Calculated properties

- amorphous InGaZnO$_4$ quenched at 270 K/ps, Zn atom (bonded to 4 O; 3.15 Å from the defect) (the lower in coupling of 2 such) at interstitial H (charge +1; as a hydroxyl; nearest metals Ga at 2.4 Å, Zn at 2.4 Å, Zn at 2.6 Å, Zn at 2.9 Å and Zn at 3.2 Å): LAK on r2SCAN geometries (remark: such values missed their lab check; a learned potential made the glass) zinc-67 quadrupolar coupling C_Q 14.6 MHz